First-principles data

[r2SCAN] Zr3CrMn8 in P1: N_4d(E_F) of Zr in states/(eV·Zr atom) = 0.68, N_3d(E_F) of Cr in states/(eV·Cr atom) = 0.49, N_3d(E_F) of Mn in states/(eV·Mn atom) = 0.51
[r2SCAN] Ti4Pt5Al in P4/mmm: N_3d(E_F) of Ti in states/(eV·Ti atom) = 1.16, N_5d(E_F) of Pt in states/(eV·Pt atom) = 0.23, N_3p(E_F) of Al in states/(eV·Al atom) = 0.29
[r2SCAN] CaPtGa in Pnma: N_3d(E_F) of Ca in states/(eV·Ca atom) = 0.37, N_5d(E_F) of Pt in states/(eV·Pt atom) = 0.26, N_4s(E_F) of Ga in states/(eV·Ga atom) = 0.057, N_4p(E_F) of Ga in states/(eV·Ga atom) = 0.79
[r2SCAN] ZrTi3V8 in Cm: N_4d(E_F) of Zr in states/(eV·Zr atom) = 1.31, N_3d(E_F) of Ti in states/(eV·Ti atom) = 1.83, N_3d(E_F) of V in states/(eV·V atom) = 1.16
[r2SCAN] La2IrIn in P4/mmm: N_5d(E_F) of La in states/(eV·La atom) = 0.62, N_4f(E_F) of La in states/(eV·La atom) = 0.075, N_5d(E_F) of Ir in states/(eV·Ir atom) = 0.43, N_5s(E_F) of In in states/(eV·In atom) = 0.048, N_5p(E_F) of In in states/(eV·In atom) = 0.50
[r2SCAN] Zn6Ga12Sn in R-3m: N_3d(E_F) of Zn in states/(eV·Zn atom) = 0.014, N_4s(E_F) of Ga in states/(eV·Ga atom) = 0.091, N_4p(E_F) of Ga in states/(eV·Ga atom) = 0.35, N_5s(E_F) of Sn in states/(eV·Sn atom) = 0.066, N_5p(E_F) of Sn in states/(eV·Sn atom) = 0.33
[r2SCAN] Y4Fe3C5 in C2/m: N_4d(E_F) of Y in states/(eV·Y atom) = 0.38, N_3d(E_F) of Fe in states/(eV·Fe atom) = 0.47, N_2p(E_F) of C in states/(eV·C atom) = 0.17
[r2SCAN] LaMgNiIn3 in Pmma: N_5d(E_F) of La in states/(eV·La atom) = 0.40, N_4f(E_F) of La in states/(eV·La atom) = 0.068, N_3d(E_F) of Ni in states/(eV·Ni atom) = 0.35, N_5s(E_F) of In in states/(eV·In atom) = 0.061, N_5p(E_F) of In in states/(eV·In atom) = 0.17
[r2SCAN] Sr2Ag3ZnAl4 in P-4m2: N_4d(E_F) of Sr in states/(eV·Sr atom) = 0.56, N_4d(E_F) of Ag in states/(eV·Ag atom) = 0.061, N_3d(E_F) of Zn in states/(eV·Zn atom) = 0.013, N_3p(E_F) of Al in states/(eV·Al atom) = 0.58
[r2SCAN] Fe25Si9 in P-3: N_3d(E_F) of Fe in states/(eV·Fe atom) = 0.65, N_3p(E_F) of Si in states/(eV·Si atom) = 0.19
[r2SCAN] TaMo7 in Pmmm: N_5d(E_F) of Ta in states/(eV·Ta atom) = 0.28, N_4d(E_F) of Mo in states/(eV·Mo atom) = 0.44
[r²SCAN+rVV10] GdRhI in P-3m1: N_5d(E_F) of Gd in states/(eV·Gd atom) = 0.027, N_4f(E_F) of Gd in states/(eV·Gd atom) = 0.007, N_4d(E_F) of Rh in states/(eV·Rh atom) = 0.27, N_5p(E_F) of I in states/(eV·I atom) = 0.009
[r2SCAN] TiNi9Sb2 in P4/mmm: N_3d(E_F) of Ti in states/(eV·Ti atom) = 0.52, N_3d(E_F) of Ni in states/(eV·Ni atom) = 0.69, N_5s(E_F) of Sb in states/(eV·Sb atom) = 0.016, N_5p(E_F) of Sb in states/(eV·Sb atom) = 0.63
[r²SCAN+rVV10] La10C4I15 in P-1: N_5d(E_F) of La in states/(eV·La atom) = 0.39, N_4f(E_F) of La in states/(eV·La atom) = 0.062, N_2p(E_F) of C in states/(eV·C atom) = 0.008, N_5p(E_F) of I in states/(eV·I atom) = 0.038
[r2SCAN] La2Rh4Sn3Bi in P-4m2: N_5d(E_F) of La in states/(eV·La atom) = 0.73, N_4f(E_F) of La in states/(eV·La atom) = 0.077, N_4d(E_F) of Rh in states/(eV·Rh atom) = 0.58, N_5s(E_F) of Sn in states/(eV·Sn atom) = 0.049, N_5p(E_F) of Sn in states/(eV·Sn atom) = 0.43, N_6s(E_F) of Bi in states/(eV·Bi atom) = 0.060
[r2SCAN] Ba2AgAu in P21/m: N_5d(E_F) of Ba in states/(eV·Ba atom) = 0.82, N_4d(E_F) of Ag in states/(eV·Ag atom) = 0.022, N_5d(E_F) of Au in states/(eV·Au atom) = 0.033
[r2SCAN] antiperovskite Ni3CdN: N_3d(E_F) of Ni in states/(eV·Ni atom) = 0.62, N_4d(E_F) of Cd in states/(eV·Cd atom) = 0.005, N_2p(E_F) of N in states/(eV·N atom) = 0.43
[r2SCAN] MgZr3Mn2 in P4/mmm: N_4d(E_F) of Zr in states/(eV·Zr atom) = 0.88, N_3d(E_F) of Mn in states/(eV·Mn atom) = 0.36
[r2SCAN] SrCu2In5 in Immm: N_4d(E_F) of Sr in states/(eV·Sr atom) = 0.27, N_3d(E_F) of Cu in states/(eV·Cu atom) = 0.073, N_5s(E_F) of In in states/(eV·In atom) = 0.077, N_5p(E_F) of In in states/(eV·In atom) = 0.25
[r2SCAN] SrMg2Pd3 in P6/mmm: N_4d(E_F) of Sr in states/(eV·Sr atom) = 0.42, N_4d(E_F) of Pd in states/(eV·Pd atom) = 0.11
[r2SCAN] WPt5Zn4 in P4/mmm: N_5d(E_F) of W in states/(eV·W atom) = 0.78, N_5d(E_F) of Pt in states/(eV·Pt atom) = 0.19, N_3d(E_F) of Zn in states/(eV·Zn atom) = 0.008
[r2SCAN] SrNiGa4 in Cmcm: N_4d(E_F) of Sr in states/(eV·Sr atom) = 0.29, N_3d(E_F) of Ni in states/(eV·Ni atom) = 0.33, N_4s(E_F) of Ga in states/(eV·Ga atom) = 0.056, N_4p(E_F) of Ga in states/(eV·Ga atom) = 0.25
[r2SCAN] ScNiIn5 in P4/mmm: N_3d(E_F) of Sc in states/(eV·Sc atom) = 0.70, N_3d(E_F) of Ni in states/(eV·Ni atom) = 0.51, N_5s(E_F) of In in states/(eV·In atom) = 0.099, N_5p(E_F) of In in states/(eV·In atom) = 0.24
[r²SCAN+rVV10] RhBi3 in Pnma: N_4d(E_F) of Rh in states/(eV·Rh atom) = 0.62, N_6s(E_F) of Bi in states/(eV·Bi atom) = 0.035, N_6p(E_F) of Bi in states/(eV·Bi atom) = 0.44
[r2SCAN] Ba3Ru4Ga4 in I-43m: N_5d(E_F) of Ba in states/(eV·Ba atom) = 0.17, N_4d(E_F) of Ru in states/(eV·Ru atom) = 0.53, N_4s(E_F) of Ga in states/(eV·Ga atom) = 0.009, N_4p(E_F) of Ga in states/(eV·Ga atom) = 0.13
[r2SCAN] SrInGe in C2/m: N_4d(E_F) of Sr in states/(eV·Sr atom) = 0.17, N_5s(E_F) of In in states/(eV·In atom) = 0.074, N_5p(E_F) of In in states/(eV·In atom) = 0.11, N_4s(E_F) of Ge in states/(eV·Ge atom) = 0.024, N_4p(E_F) of Ge in states/(eV·Ge atom) = 0.14
[r2SCAN] Sr4Al5Si6 in Cmc21: N_4d(E_F) of Sr in states/(eV·Sr atom) = 0.25, N_3p(E_F) of Al in states/(eV·Al atom) = 0.17, N_3p(E_F) of Si in states/(eV·Si atom) = 0.19
[r2SCAN] ScTi2InN in P4/mmm: N_3d(E_F) of Sc in states/(eV·Sc atom) = 0.46, N_3d(E_F) of Ti in states/(eV·Ti atom) = 0.92, N_5s(E_F) of In in states/(eV·In atom) = 0.006, N_5p(E_F) of In in states/(eV·In atom) = 0.068, N_2p(E_F) of N in states/(eV·N atom) = 0.057
[r2SCAN] BaMg3Rh2 in Cmcm: N_5d(E_F) of Ba in states/(eV·Ba atom) = 0.49, N_4d(E_F) of Rh in states/(eV·Rh atom) = 0.30
[r2SCAN] Sr3Au4In7 in C2/m: N_4d(E_F) of Sr in states/(eV·Sr atom) = 0.48, N_5d(E_F) of Au in states/(eV·Au atom) = 0.073, N_5s(E_F) of In in states/(eV·In atom) = 0.068, N_5p(E_F) of In in states/(eV·In atom) = 0.42
[r2SCAN] Pt5AuZn4 in P4/mmm: N_5d(E_F) of Pt in states/(eV·Pt atom) = 0.23, N_5d(E_F) of Au in states/(eV·Au atom) = 0.18, N_3d(E_F) of Zn in states/(eV·Zn atom) = 0.009
[r2SCAN] ScNiAl4 in Pmma: N_3d(E_F) of Sc in states/(eV·Sc atom) = 1.34, N_3d(E_F) of Ni in states/(eV·Ni atom) = 0.49, N_3p(E_F) of Al in states/(eV·Al atom) = 0.24